DFT results

crystal; symmetry; system; method; remark; result
CoGa2; Cmcm; (010) surface, 12.6 Å film; vdW-DF; -; mean density of states in a window of roughly ±0.2 eV centred on E_F 0.452 states/eV per atom
(10-10) Fe₃Co₂Pt surface; #164; 14.0 Å thick; PBEsol; -; "mean density of states in a window of roughly ±0.2 eV centred on E_F 0.815 states/eV per atom; spin polarisation near the Fermi level -57.69 %"
(11-20) Sc₂O surface; #164; 4.8 Å thick; vdW-DF3-opt1; -; mean density of states in a window of roughly ±0.2 eV centred on E_F 1.296 states/eV per atom
(10-10) CoIn₆Bi₂ surface; #189; 13.8 Å thick; LDA; -; mean density of states in a window of roughly ±0.2 eV centred on E_F 0.564 states/eV per atom
(11-20) Sc₂InS surface; #166; 5.3 Å thick; r2SCAN; -; mean density of states in a window of roughly ±0.2 eV centred on E_F 0.743 states/eV per atom
TaPt₂Si₃; -; (010)-oriented slab, ~9 Å thick, indexed on the ordered crystal's axes, outermost Ta replaced by V; PBEsol; -; mean density of states in a window of roughly ±0.2 eV centred on E_F 0.527 states/eV per atom
Ir₈Cu; #139; -; HISS; -; mean density of states in a window of roughly ±0.2 eV centred on E_F 0.713 states/eV per atom
(001) V₂Ni₁₃ surface; #2; 12.3 Å thick; PBEsol; -; mean density of states in a window of roughly ±0.2 eV centred on E_F 1.392 states/eV per atom
(100) BaAuZn₂Si surface; #107; 4.4 Å thick; PBEsol; doubtful; mean density of states in a window of roughly ±0.2 eV centred on E_F 0.501 states/eV per atom
(10-10) Hf₃Rh₂PdAl₃ surface; #189; 18.5 Å thick; BEEF-vdW; -; mean density of states in a window of roughly ±0.2 eV centred on E_F 0.661 states/eV per atom
Mn4Co3Ni; P4/mmm; (110) surface, 8.0 Å film; r2SCAN; -; "mean density of states in a window of roughly ±0.2 eV centred on E_F 0.513 states/eV per atom; maximum atom-resolved spin moment 3.832 Bohr magnetons"
(101) Ta₄W₅ surface; #139; 6.1 Å thick; r²SCAN+SOC; -; mean density of states in a window of roughly ±0.2 eV centred on E_F 0.843 states/eV per atom
LaRu2B2; -; (010) film, about 9 Å thick; BEEF-vdW; -; mean density of states in a window of roughly ±0.2 eV centred on E_F 0.595 states/eV per atom
Zr₃GaO; #63; -; r2SCAN; -; mean density of states in a window of roughly ±0.2 eV centred on E_F 0.471 states/eV per atom
HfAuIn; P-6m2; (11-20) surface, 9.3 Å film; BEEF-vdW; doubtful; mean density of states in a window of roughly ±0.2 eV centred on E_F 0.710 states/eV per atom
(110) MnAl surface; #221; 6.2 Å thick; HSE12s; -; "mean density of states in a window of roughly ±0.2 eV centred on E_F 0.304 states/eV per atom; spin polarisation near the Fermi level -47.12 %; maximum atom-resolved spin moment 4.292 Bohr magnetons"
(010) Ca₃Ir₂Ge₄ surface; #12; 8.6 Å thick; PBEsol; -; mean density of states in a window of roughly ±0.2 eV centred on E_F 0.488 states/eV per atom
(11-20) δ-Pd₂Al₃ surface; -; 4.2 Å thick; optPBE-vdW; -; mean density of states in a window of roughly ±0.2 eV centred on E_F 0.630 states/eV per atom
(001) Pd₅Ag₂ surface; #15; 3.6 Å thick; rev-vdW-DF2; -; mean density of states in a window of roughly ±0.2 eV centred on E_F 1.565 states/eV per atom
(100) Pt₄NiGa surface; #65; 7.8 Å thick; v2-sregTM; -; "mean density of states in a window of roughly ±0.2 eV centred on E_F 0.818 states/eV per atom; spin polarisation near the Fermi level -30.92 %; maximum atom-resolved spin moment 0.859 Bohr magnetons"
Sc₂TiRu₃Si₃; #38; -; PBEsol; -; "mean density of states in a window of roughly ±0.2 eV centred on E_F 0.369 states/eV per atom; G_VRH 101.8 GPa; Hill Young's modulus E_H 258.0 GPa; polycrystalline Poisson's ratio ν (Hill average) 0.267; polycrystalline longitudinal elastic wave velocity v_l 6.955 km/s; aggregate shear-wave velocity V_S 3.924 km/s"
(010) Ca₂NiC₂ surface; #164; 8.9 Å thick; vdW-DF-C09; -; mean density of states in a window of roughly ±0.2 eV centred on E_F 0.491 states/eV per atom
(001) Pd₄Au₃Sn₂ surface; #12; 8.4 Å thick; r²SCAN+SOC; -; mean density of states in a window of roughly ±0.2 eV centred on E_F 0.447 states/eV per atom
Cr2Pt6B; -; (111) film, about 14 Å thick (on the ordered crystal's own axes), with V for the outermost Cr; r2SCAN; -; "mean density of states in a window of roughly ±0.2 eV centred on E_F 0.753 states/eV per atom; spin polarisation near the Fermi level 58.06 %; maximum atom-resolved spin moment 3.654 Bohr magnetons"